According to Boltzmann equation in r²SCAN, AlSi2C2N (space group P3m1) (temperature: 300, grain: 20) has a mean lattice thermal conductivity at 300 K by the Boltzmann equation in r2SCAN of 237.60 W/(m K), a lattice thermal conductivity in its worst direction at 300 K by the Boltzmann equation in r2SCAN of 174.81 W/(m K), a ratio of the best direction's lattice thermal conductivity to the worst's at 300 K by the Boltzmann equation in r2SCAN of 1.54, a mean width of the phonons, as a share of their frequency, at 300 K by the Boltzmann equation in r2SCAN of 0.16 %, a share of the lattice thermal conductivity that is tunnelling between modes at 300 K by the Boltzmann equation in r2SCAN of 0.31 % and a mean lattice thermal conductivity in r2SCAN at 300 K in grains of 20 nm of 29.25 W/(m K).